Simulation summary

Task: estimate the rev-vdW-DF2 result for Cu(CH3N(CH2)CH2CH(CH3)O)* ⟶ Cu* + CH3N(CH2)CH2CH(CH3)O* over the mixed Al/Cu termination of θ-phase CuAl2(101) (remark: an earlier saddle may be higher).
Answer: Cu-O separation at the saddle point for the dissociating bond 3.07 Å, TS imaginary mode frequency with a frozen slab (absolute value) 64 cm^-1, net Bader charge on the adsorbate in the activated complex -2.79 e and ΔZPE‡ (forward) -0.03 eV